Calculated properties

compound  system  functional  remark  standard free energy change ΔG° at 25 °C [kJ mol⁻¹]
aqueous conversion of [Pb(C2O4)(H2O)2] (distorted seesaw, singlet, ligand bound by 2 carboxyl O) to [Pb(C2O4)(H2O)3] (square pyramidal, singlet, ligand bound by 2 carboxyl O)  balanced by liquid water; ligand, in any protonation state: oxalate  LC-ωPBE-D3(BJ)/SMD//B3LYP-D4 with no outer waters  not checked against measurements  7.3
aqueous conversion of [Co(NO3)(OH)(H2O)4] (octahedral, quartet, ligand bound by 1 O) to [Co(NO3)(OH)(H2O)3] (octahedral, quartet, ligand bound by 2 O)  balanced by liquid water; ligand, in any protonation state: nitrate  ωB97M-V/SMD//B3LYP-D4 with 12 explicit outer waters and a learned potential's vibrations  not checked against measurements; unsure by about 10 kJ/mol  14.0
reaction [MoO2F2(H2O)2] (distorted octahedral, S = 0) → [MoO2F2(H2O)] (trigonal bipyramidal, S = 0) in water  H₂O(l) used to balance the equation  PBE0-D3(BJ)/SMD//B3LYP-D4 with no outer waters  not checked against measurements  10.2
the aqueous conversion of [Co(HO2)(H2O)5]²⁺ (octahedral, quintet, ligand bound by 1 O, protonated at O) to [Co(HO2)(H2O)5]²⁺ (octahedral, singlet, ligand bound by 1 O, protonated at O)  ligand, in any protonation state: peroxide  r2SCAN-D4/SMD//B3LYP-D4 with no outer waters  not checked against measurements; a ligand is largely a radical, so the oxidation state is only formal  12.5
the aqueous conversion of [Mn(NO3)(OH)(H2O)4] (octahedral, sextet, ligand bound by 1 O) to [Mn(NO3)(OH)(H2O)3] (octahedral, sextet, ligand bound by 2 O)  balanced by liquid water; ligand, in any protonation state: nitrate  ωB97M-V/SMD//B3LYP-D4 with no outer waters  not checked against measurements  -5.0
aqueous conversion of [Sn(C2H6O7P2)(OH)2(H2O)2] (octahedral, singlet, ligand bound by 2 phosphoryl O, protonated at alcohol O and phosphoryl O ×2) to [Sn(C2H7O7P2)(OH)3(H2O)2] (octahedral, singlet, ligand bound by 1 phosphoryl O, protonated at alcohol O and phosphoryl O ×3)  balanced by liquid water; ligand, in any protonation state: 1-hydroxyethane-1,1-diphosphonate  ωB97M-V/SMD//B3LYP-D4 with no outer waters  not checked against measurements  29.3
aqueous conversion of [Cu(C3H2O4)(H2O)2]⁻ (T-shaped, singlet, ligand bound by 1 carboxyl O) to [Cu(C3H3O4)(OH)]⁻ (linear, singlet, ligand bound by 1 carboxyl O, protonated at carboxyl O)  balanced by liquid water; ligand, in any protonation state: malonate  PBE0-D3(BJ)/SMD//B3LYP-D4 with no outer waters  not checked against measurements  -7.8
aqueous conversion of [Sb(C5H7O2)(OH)2] (seesaw, singlet, ligand bound by 2 carbonyl O) to [Sb(C5H8O2)(OH)3] (seesaw, singlet, ligand bound by 1 carbonyl O, protonated at carbonyl O)  balanced by liquid water; ligand, in any protonation state: acetylacetonate  PBE0-D3(BJ)/SMD//B3LYP-D4 with no outer waters  not checked against measurements  12.9
the aqueous conversion of [Ge(OH)(H2O)3]⁺ (seesaw, singlet) to [Ge(OH)(H2O)2]⁺ (trigonal pyramidal, singlet)  balanced by liquid water  ωB97M-V/SMD//B3LYP-D4 with no outer waters  not checked against measurements  -7.7
aqueous conversion of [Hf(C3H4O3)(OH)2(H2O)3] (pentagonal bipyramidal, singlet, ligand bound by 1 alcohol O and 1 carboxyl O) to [Hf(C3H5O3)(OH)3(H2O)] (octahedral, singlet, ligand bound by 1 alcohol OH and 1 carboxyl O, protonated at coordinated alcohol O)  balanced by liquid water; ligand, in any protonation state: L-lactate  PBE0-D3(BJ)/SMD//B3LYP-D4 with no outer waters  not checked against measurements  -21.7
the aqueous conversion of [Ga(CH3S)(H2O)5]²⁺ (octahedral, singlet, ligand bound by 1 thiol S) to [Ga(CH3S)(H2O)4]²⁺ (trigonal bipyramidal, singlet, ligand bound by 1 thiol S)  balanced by liquid water; ligand, in any protonation state: methanethiolate  LC-ωPBE-D3(BJ)/SMD//B3LYP-D4 with no outer waters  not checked against measurements  12.7
aqueous conversion of [SrCl(H2O)7]⁺ (square antiprismatic, singlet) to [SrCl(H2O)5]⁺ (octahedral, singlet)  H₂O(l) used to balance the equation  ωB97M-V/SMD//B3LYP-D4 with no outer waters  not checked against measurements  5.9
change from six-coordinate octahedral [Sn(OH)5(H2O)]⁻ to five-coordinate trigonal bipyramidal [Sn(OH)5]⁻ in water (both spin singlets)  H₂O(l) used to balance the equation  ωB97M-V/SMD//B3LYP-D4 with 12 explicit outer waters and a learned potential's vibrations  not checked against measurements; unsure by about 10 kJ/mol  21.0
aqueous conversion of [In(C5H10NO2S)(H2O)4]²⁺ (capped trigonal prismatic, singlet, ligand bound by 1 amine N, 1 carboxyl O and 1 thioether S) to [In(C5H10NO2S)(H2O)3]²⁺ (octahedral, singlet, ligand bound by 1 amine N, 1 carboxyl O and 1 thioether S)  balanced by liquid water; ligand, in any protonation state: L-methioninate  ωB97M-V/SMD//B3LYP-D4 with 12 explicit outer waters and a learned potential's vibrations  not checked against measurements; unsure by about 10 kJ/mol  10.0
aqueous conversion of [Zn(C6H4O2)(OH)(H2O)]⁻ (distorted tetrahedral, singlet, ligand bound by 2 phenolic O) to [Zn(C6H4O2)(OH)(H2O)2]⁻ (trigonal bipyramidal, singlet, ligand bound by 2 phenolic O)  balanced by liquid water; ligand, in any protonation state: catecholate  r2SCAN-D4/SMD//B3LYP-D4 with no outer waters  not checked against measurements  8.8
aqueous conversion of [Ni(C2H2O2S)(H2O)4] (octahedral, triplet, ligand bound by 1 carboxyl O and 1 thiol S) to [Ni(C2H2O2S)(H2O)3] (trigonal bipyramidal, triplet, ligand bound by 1 carboxyl O and 1 thiol S)  balanced by liquid water; ligand, in any protonation state: thioglycolate  r2SCAN-D4/SMD//B3LYP-D4 with no outer waters  not checked against measurements  0.8
aqueous conversion of [Ru(C2H4N4)(H2O)5]³⁺ (octahedral, doublet, ligand bound by 1 ring N, protonated at ring N) to [Ru(C2H5N4)(OH)(H2O)4]³⁺ (octahedral, doublet, ligand bound by 1 ring N, protonated at ring N ×2)  balanced by liquid water; ligand, in any protonation state: 3-amino-1,2,4-triazole  ωB97M-V/SMD//B3LYP-D4 with no outer waters  not checked against measurements  4.7
aqueous conversion of [MoO2(C6H6O7)(OH)]⁻ (distorted octahedral, singlet, ligand bound by 1 alcohol O and 2 carboxyl O, protonated at carboxyl O ×2) to [MoO2(C6H6O7)(OH)(H2O)]⁻ (octahedral, singlet, ligand bound by 1 alcohol O and 1 carboxyl O, protonated at carboxyl O ×2)  balanced by liquid water; ligand, in any protonation state: citrate  ωB97M-V/SMD//B3LYP-D4 with no outer waters  not checked against measurements  7.9
aqueous conversion of [Au(C2H3N3)(OH)] (linear, singlet, ligand bound by 1 ring N, protonated at ring N) to [Au(C2H2N3)(H2O)] (linear, singlet, ligand bound by 1 ring N)  balanced by liquid water; ligand, in any protonation state: 1,2,4-triazole  ωB97M-V/SMD//B3LYP-D4 with no outer waters  not checked against measurements  3.9
aqueous conversion of [Ce(HO2)(H2O)7]³⁺ (distorted capped square antiprismatic, singlet, ligand bound by 1 O and 1 OH, protonated at coordinated O) to [Ce(HO2)(H2O)6]³⁺ (square antiprismatic, singlet, ligand bound by 1 O and 1 OH, protonated at coordinated O)  balanced by liquid water; ligand, in any protonation state: peroxide  ωB97M-V/SMD//B3LYP-D4 with no outer waters  not checked against measurements  8.5
the aqueous conversion of [Cu(C2H2N3)(H2O)5]⁺ (octahedral, doublet, ligand bound by 1 ring N) to [Cu(C2H3N3)(OH)(H2O)2]⁺ (square planar, doublet, ligand bound by 1 ring N, protonated at ring N)  balanced by liquid water; ligand, in any protonation state: 1,2,4-triazole  ωB97M-V/SMD//B3LYP-D4 with no outer waters  not checked against measurements  7.3
aqueous conversion of [Ti(C2O4)2(OH)2]²⁻ (distorted octahedral, singlet, ligand bound by 4 carboxyl O) to [TiO(C2O4)2(H2O)2]²⁻ (pentagonal bipyramidal, singlet, ligand bound by 4 carboxyl O)  balanced by liquid water; ligand, in any protonation state: oxalate  ωB97M-V/SMD//B3LYP-D4 with no outer waters  not checked against measurements  30.7
aqueous conversion of [Fe(H3SiO4)2(H2O)4]⁺ (octahedral, sextet, ligand bound by 2 O, protonated at O ×6) to [Fe(H3SiO4)2(H2O)3]⁺ (trigonal bipyramidal, sextet, ligand bound by 2 O, protonated at O ×6)  balanced by liquid water; ligand, in any protonation state: silicate  r2SCAN-D4/SMD//B3LYP-D4 with no outer waters  not checked against measurements  5.2
the aqueous conversion of [HfF2(H2O)6]²⁺ (dodecahedral, singlet) to [HfF2(H2O)5]²⁺ (capped trigonal prismatic, singlet)  balanced by liquid water  ωB97M-V/SMD//B3LYP-D4 with no outer waters  not checked against measurements  6.1